r²SCAN run on ZrPtS2Se2, sheet, +4.5% uniaxial strain along a shortest lattice vector finished: directional harmonic mean hole mass ⟨1/m_h*⟩⁻¹ = 0.600 m_e, E_strain = 18.45 meV atom⁻¹, σ_2D (uniaxial, tensile positive) = 3.492 N/m
r2SCAN+rVV10 run on Pb2ZnF6 (space group I4/mmm), at 7.5 GPa finished: directional harmonic mean hole mass ⟨1/m_h*⟩⁻¹ = 1.150 m_e
GGA-PBEsol run on La2ScAlO6 (space group C2/m), +3% biaxial strain in the (100) plane, other dimensions held finished: directional harmonic mean hole mass ⟨1/m_h*⟩⁻¹ = 1.579 m_e, E_strain = 27.61 meV atom⁻¹, half-trace of the in-plane stress tensor (compression negative) = 11.46 GPa
PBE+D3(BJ) run on Lu2S2Se (space group P-3m1) finished: directional harmonic mean hole mass ⟨1/m_h*⟩⁻¹ = 1.190 m_e
GGA-PBEsol run on ordered In0.5Sc0.5N (space group P3m1), +2% biaxial strain in the (0001) plane, other dimensions held (remark: doubtful) finished: directional harmonic mean hole mass ⟨1/m_h*⟩⁻¹ = 1.408 m_e
GGA-PBEsol run on ordered LaGa0.5Al0.5O3 (space group R-3) (remark: doubtful) finished: directional harmonic mean hole mass ⟨1/m_h*⟩⁻¹ = 1.607 m_e
PBEsol+D3 run on Mg4Se3Te (space group P3m1) finished: directional harmonic mean hole mass ⟨1/m_h*⟩⁻¹ = 0.466 m_e
LDA run on In2GeSnO7 (space group Cm) (remark: doubtful) finished: directional harmonic mean hole mass ⟨1/m_h*⟩⁻¹ = 4.059 m_e
LDA run on HfSnI8 (space group P2) (remark: doubtful) finished: directional harmonic mean hole mass ⟨1/m_h*⟩⁻¹ = 0.604 m_e
GGA-PBEsol run on Ba2S3 (space group I4_1md) finished: directional harmonic mean hole mass ⟨1/m_h*⟩⁻¹ = 1.134 m_e
GGA-PBEsol run on ordered In0.5Al1.5O3 (space group R3) (remark: doubtful) finished: directional harmonic mean hole mass ⟨1/m_h*⟩⁻¹ = 2.058 m_e
PBEsol+U run on scheelite-type silver(I) perrhenate (remark: doubtful) finished: directional harmonic mean hole mass ⟨1/m_h*⟩⁻¹ = 1.980 m_e
RPBE run on ordered PbHf0.5Ti0.5O3 (space group P4/mmm) (remark: doubtful) finished: directional harmonic mean hole mass ⟨1/m_h*⟩⁻¹ = 1.736 m_e
optB88-vdW run on Te3MoO12 (space group R-3) (remark: doubtful) finished: directional harmonic mean hole mass ⟨1/m_h*⟩⁻¹ = 2.052 m_e
GGA-PBEsol run on ordered CsPbCl1.5Br1.5 (space group P-4m2), -1% biaxial strain in the (001) plane finished: directional harmonic mean hole mass ⟨1/m_h*⟩⁻¹ = 0.144 m_e, E_strain = 1.605 meV atom⁻¹, half-trace of the in-plane stress tensor (compression negative) = -0.635 GPa
mBJ run on CuPt-ordered In0.5Ga0.5P finished: directional harmonic mean hole mass ⟨1/m_h*⟩⁻¹ = 0.272 m_e